First-principles data

Within HSE06+D3, monoclinic HfZrTiS3Se3 [Cm, monoclinic] is found to have an energy of mixing ΔE_mix (reference states: HfZr2S3Se3 and HfTi2S3Se3, both in space group Cm) of 8.108 meV atom⁻¹.